| compound | space group | case | method | remark | result |
|---|---|---|---|---|---|
| CsLaSe2 | R-3m | - | SCAN+rVV10 | - | reciprocal of the direction-averaged inverse hole effective mass 0.667 m_e |
| As2O3 | P2_1/m | - | r2SCAN+D3(BJ) | - | reciprocal of the direction-averaged inverse hole effective mass 2.509 m_e |
| Sr2TeI2 | P-3m1 | - | LDA | - | reciprocal of the direction-averaged inverse hole effective mass 0.623 m_e; median of the optical transition energies 5.652 eV |
| C5H6N2O4 | P-1 | under 6 GPa pressure | PBEsol+D3(BJ) | doubtful | reciprocal of the direction-averaged inverse hole effective mass 7.594 m_e |
| C3H6S | P2_1/c | under 1.5 GPa pressure | rVV10 | doubtful | reciprocal of the direction-averaged inverse hole effective mass 2.240 m_e |
| CsBrF6 | R-3m | - | r²SCAN | doubtful | reciprocal of the direction-averaged inverse hole effective mass 5.757 m_e |
| Al2LaLuO6 | P4/mmm | under 3 GPa pressure | r²SCAN | doubtful | reciprocal of the direction-averaged inverse hole effective mass 0.865 m_e |
| MgZn2Cl6 | C2/m | -2.25% biaxial strain in the (001) plane | rVV10 | doubtful | reciprocal of the direction-averaged inverse hole effective mass 1.089 m_e |
| Sc3GaAl2N6 | Cm | +1.6% uniaxial strain along [001], other dimensions held | r²SCAN | - | reciprocal of the direction-averaged inverse hole effective mass 0.634 m_e; strain energy 2.897 meV per atom; σ (uniaxial, tension positive) 5.045 GPa |
| N2Si | Pa-3 | (001) biaxial strain, ε = -2.4% | optB86b-vdW | - | reciprocal of the direction-averaged inverse hole effective mass 0.732 m_e |
| Fe2As2TeSe | P-1 | - | MS-B86bl | doubtful | reciprocal of the direction-averaged inverse hole effective mass 1.121 m_e |
| Li3Pd2PtSc3Si3 | Imm2 | - | r²SCAN | doubtful | reciprocal of the direction-averaged inverse hole effective mass 0.333 m_e |
| CoOP | P2_13 | - | MGGAC | - | reciprocal of the direction-averaged inverse hole effective mass 1.867 m_e |
| NaNbO6W | P-42_1m | +1% (001) biaxial strain, out-of-plane dimension fixed | GGA-PBEsol | - | reciprocal of the direction-averaged inverse hole effective mass 4.207 m_e; strain energy 2.272 meV per atom; mean in-plane normal stress in the tension-positive convention 3.188 GPa |
| Hg3Mg2Te5 | I-4m2 | - | r2SCAN+rVV10 | - | reciprocal of the direction-averaged inverse hole effective mass 0.170 m_e |
| Sr3MoO6 | P21/c | +2% biaxial strain in the (100) plane | r²SCAN | doubtful | reciprocal of the direction-averaged inverse hole effective mass 4.154 m_e |
| Bi2MoO6 | I-42m | - | r²SCAN | doubtful | reciprocal of the direction-averaged inverse hole effective mass 2.768 m_e |
| AlO4P | P6_422 | +2% (0001) biaxial strain, out-of-plane dimension fixed | GGA-PBEsol | doubtful | reciprocal of the direction-averaged inverse hole effective mass 2.922 m_e |
| BiInPb2S5 | Cmc2_1 | - | r²SCAN | - | reciprocal of the direction-averaged inverse hole effective mass 0.592 m_e |
| N | P6_3/mmc | (0001) biaxial strain, ε = +1% | r2SCAN+D3(BJ) | doubtful | reciprocal of the direction-averaged inverse hole effective mass 3.030 m_e |
| K2S7SeSn4 | P1 | (010) biaxial strain, ε = +1% | GGA-PBEsol | - | reciprocal of the direction-averaged inverse hole effective mass 2.289 m_e; strain energy 0.537 meV per atom; mean in-plane normal stress in the tension-positive convention 0.440 GPa |
| Ga2GeO6Si | P31m | under 3 GPa pressure | mBEEF | - | reciprocal of the direction-averaged inverse hole effective mass 1.014 m_e |
| Be3Pb3S2Se4 | Cm | ε_[010] = -0.75%, uniaxial | r²SCAN | - | reciprocal of the direction-averaged inverse hole effective mass 0.608 m_e; median of the optical transition energies 4.832 eV; strain energy 0.326 meV per atom; σ (uniaxial, tension positive) -0.525 GPa |
| ScTlSe2O8 | P-3m1 | - | MS2 | doubtful | reciprocal of the direction-averaged inverse hole effective mass 3.269 m_e |